Calculated properties

crystal  space group  system  theory  remark  electron affinity [eV]  observed
ZrSSe  R3m  sheet, 3 layers  PBE+D3(BJ)  doubtful  5.59  -
chalcopyrite CGSe(110) slab  I-42d  3.9 Å thin film  vdW-DF2  -  3.65  CuGaSe2 (I-42d): electron affinity 4 eV
BiO2Rb(001) slab  C2/c  12.6 Å thin film  PBE  -  2.23  -
ordered Hf0.5Zr0.5S1.5Te0.5  Cm  2D slab, 5 monolayers  r2SCAN+D3(BJ)  doubtful  5.09  -